crystal, symmetry, system, method, EA [eV]
(100)-oriented SnVO4 surface, Cmmm, "top layer O, then SnVO2, from the bulk band edges", r2SCAN+U, 6.48
(101)-oriented tetragonal CdP2 surface, -, "top layer Cd (out of CdP), then P (out of CdP) and P, from the bulk band edges", HSE, 3.18
SrRh2F11, I4/mcm, "(101) surface, ending in F over F and F, from the bulk band edges", r²SCAN, 7.98
(2-12)-oriented NbS2F2 surface, P-1, "top layer 2 F (out of SF2), then S (out of Nb2S2), SF2, Nb2S (out of Nb2S2), S (out of SF2) and SF2, from the bulk band edges", r2SCAN+rVV10, 4.26
(111)-oriented YCuO3 surface, Pbcm, "top layer O, then CuO2, from the bulk band edges", r²SCAN, 5.14
Cu2MgSnTe4, I-42m, "(110) surface, ending in MgSnTe2 over Cu2Te2, from the bulk band edges", HSE, 4.45
(01-12)-oriented Zr2Ru3Sb2 surface, R3m, "top layer a half-occupied layer of Ru, then 2 Zr, from the bulk band edges", HSE, 2.26
(102)-oriented chalcopyrite CuAlTe2 surface, -, "top layer CuAlTe2, then CuAlTe2, from the bulk band edges", r2SCAN+rVV10, 3.27
(100)-oriented PtSnSe4 surface, C2/m, "top layer Se, then Se and PtSn, from the bulk band edges", r2SCAN+rVV10, 4.74
Cu2Ga2TeS3, C2, "(20-1) surface, ending in S over Ga, from the bulk band edges", r²SCAN, 4.26
Sc2V2O7, P-1, "(010) surface, ending in O over O, Sc, V, O and O, from the bulk band edges", HSE, 3.25
(10-12)-oriented BaCaCr2O8 surface, P-3m1, "top layer O, then CrO3, from the bulk band edges", HSE, 4.17